DFT results

r²SCAN gives ordered In0.625Ga0.375 (space group Cmmm, No. 65) a ΔE_f of 0.07 eV per atom.
r²SCAN predicts that Sc8CO4N3 (space group R-3m) has a 3d orbital population per Sc atom (occupied states) of 1.6, a centre of gravity of the occupied Sc 3d states with respect to the Fermi energy of -4.16 eV, a 2p orbital population per C atom (occupied states) of 3.5, a centre of gravity of the occupied C 2p states with respect to the Fermi energy of -2.91 eV, a 2p orbital population per O atom (occupied states) of 5.0 and a centre of gravity of the occupied O 2p states with respect to the Fermi energy of -6.59 eV.